Simulation summary

tribasic lead sulfate (Pb$_4$O$_2$(SO$_4$)(OH)$_2$) was studied in r2SCAN+rVV10, where its ΔH$_f$ equals -1.40 eV atom⁻¹.
Within r2SCAN, rhombohedral Sc$_2$MnCo$_3$ (R$\bar{3}$m) is found to have a ΔH$_f$ of -0.28 eV atom⁻¹.
Within r2SCAN+rVV10, tetragonal PbSn$_4$O$_{10}$ (P4$_2$/mnm) is found to have a ΔH$_f$ of -1.76 eV atom⁻¹.
Within r2SCAN, cubic CsTlSn$_2$O$_3$ (P2$_1$3) is found to have a ΔH$_f$ of -1.32 eV atom⁻¹.